Calculated properties

formula  case  theory  remark  result
amorphous InGaZnO4 with 6.9 OH/nm²  band of the C-C stretch of CH3 bonded to C (mixed with the rock of CH3 bonded to C; antisymmetric N-C stretch of CH2 bonded to C and N; the higher in wavenumber of 2 such; one mode per cell) at the reacting site before the step O-H* + O-SiH2(NEt2)* → (O)2SiH2* + HNEt2 (earlier: SiH2(NEt2)2 binds at O-H and loses NEt2 as HNEt2), cell area 1.2 nm²  DFT-PBEsol  not checked against measurements; one small patch, and a learned potential made the glass; rough, from few k-points  infrared intensity (per cell, summed over both in-plane directions) 8.3 km/mol
amorphous phase of In-Ga-Zn-O with 4:1:1 cation stoichiometry  O atom (bonded to 1 In and 3 Zn; 3.38 Å from the defect) at an O vacancy with one H 4.2 Å away (charge -1; as H on metal; the missing O was bonded to 1 In and 2 Ga; the metals nearest to the vacant site are Zn at 1.7 Å, In at 1.8 Å, In at 2.3 Å, In at 2.4 Å and Ga at 3.5 Å)  LAK on r²SCAN geometries  such values missed their lab check; a learned potential made the glass; metals trap two of the electrons, and in HSE06 such forms are almost never as stable as charge +1  quadrupole coupling C_Q of ¹⁷O 1.14 MHz
beta-Ga2O3  (Li(Ga)–v(O)) defect complex, charge -1, spin 1/2, on the O site with 3 Ga at a mean 1.91 Å and the Ga site with 6 O at a mean 2.00 Å, about C1 symmetry, nucleus: O with 3 Ga at 1.83 to 1.95 Å, 3.26 Å from the atom with the most spin  r²SCAN on HSE06 geometries  this charge is never the stable one; in a test radical the isotropic part was over 25% off the all-electron value  isotropic ¹⁷O hyperfine coupling a -13.4 MHz; axial ¹⁷O hyperfine coupling b (A∥ = a + 2b) -2.68 MHz
6-cation-layer (100) free-standing slab of ZnO in the body-centred tetragonal (P42/mnm) phase  5.5 × 5.5 × 3.3 Å cell setting, 2×1 lateral supercell, uptake of 2 HF per 36 Å² of each surface  one-shot HSE06 on r²SCAN+rVV10 orbitals and geometries  this method missed its lab check; sensitive to the arrangement of H; the k-mesh can miss a band edge  ionisation energy (from the bulk band edge, mean of both faces) 8.18 eV